1. chd adsorbed on Ru(0001) precovered with 1.3 hfac per nm², 1.59 nm² cell, chd: 1,3-cyclohexadiene, hfac: hexafluoroacetylacetonate: r²SCAN+rVV10//rev-vdW-DF2 (remark: the same calculation in rev-vdW-DF2 missed its lab check on clean surfaces; the clean surface's cell may differ in width) change in adsorption energy from the clean surface (positive if weaker) -0.23 eV
2. HCOO on Mo(321) with 1.2 preadsorbed C6H6 per nm², 1.67 nm² cell: rev-vdW-DF2 (remark: this method missed its lab check on clean surfaces; the clean surface's cell may differ in width) change in adsorption energy from the clean surface (positive if weaker) -0.04 eV
3. CH2OH adsorbate on Rh(211) with an existing adlayer of 1.7 C5H4Me per nm², 1.78 nm² cell: rev-vdW-DF2 (remark: this method missed its lab check on clean surfaces; the layer has a lower arrangement that the search missed; the clean surface's cell may differ in width) change in adsorption energy from the clean surface (positive if weaker) 0.08 eV